Calculated properties

Crystal; Symmetry; Theory; Remark; E_mix (ref. Cd2HgSTe2 and Cd2HgSeTe2, both I-4m2) [meV/atom]
Cd4 Hg2 S1 Se1 Te4; C222; HSE06; doubtful: it includes the strain energy of another functional's geometry; -0.287